First-principles data

Formula & Space group & Case & Theory & DOS within ~0.2 eV of E$_{F}$ [states/eV per atom] \\
\hline
Zr$_{2}$HfCN$_{2}$ (0 0 1) surface & Immm & 9.8 Å film & revPBE & 0.400 \\